PBEsol+U+V (U and V by linear response) predicts that FeNaO2 (I-42d, no. 122) (element: Fe) has a largest moment of an atom by PBEsol+U+V of 3.61 μB.